Simulation summary

According to r2SCAN+rVV10, the etch step (*O)Si(OH)3 + H2O(g) + H2O(g) → *OH + H2O(g) + Si(OH)4(g) (H2O breaking the last Si-O back bond, with a second H2O as the proton's relay; once the site has reacted with 2 H2O) on α-cristobalite SiO2(101) with a single-silanol density of 4.9 × 10^14 cm⁻² (surface area of 1.63 nm² per cell) (remark: not checked against measurements) has a co-adsorption energy of both molecules before reaction (negative if bound) of -1.53 eV, a reaction energy (from the separated reactants to the separated products) of 0.74 eV, a reaction energy (from the separated reactants to the separated products, at the best site found) of 0.66 eV, a reaction energy (from the separated reactants to the adsorbed products, before desorption) of -1.18 eV and a desorption energy of both gaseous products of 1.92 eV. At the r2SCAN+rVV10 level, the etch step (*Si)2(*SiH)SiF + HF(g) + H2O(g) → (*Si)2SiF2 + *SiH2 + H2O(g) (HF breaking the Si-Si dimer bond, with H2O as the proton's relay) on Si(100)-(2×1) passivated with one H per dimer atom (two per dimer) (surface area of 1.18 nm² per cell) (remark: not checked against measurements) shows a co-adsorption energy of both molecules before reaction (negative if bound) of -0.83 eV, a reaction energy (from the separated reactants to the separated products) of -1.59 eV, a reaction energy (from the separated reactants to the adsorbed products, before desorption) of -1.82 eV and a desorption energy of the gaseous product of 0.23 eV.